Simulation summary

1. low-density amorphous InGaZnO4 (4.75 g/cm³), O atom (bonded to 1 Ga and 2 Zn; 2.65 Å from the defect) at an O vacancy holding two H (charge +2; as one H on metal and a hydroxyl; the missing O was bonded to 1 In and 3 Zn; nearest metals Zn at 1.9 Å, In at 1.9 Å, Zn at 2.0 Å, Zn at 3.1 Å and Zn at 3.2 Å): r2SCAN meta-GGA (remark: such values missed their lab check; a learned potential made the glass) ¹⁷O quadrupole coupling constant (C_Q) 4.96 MHz, ηQ 0.41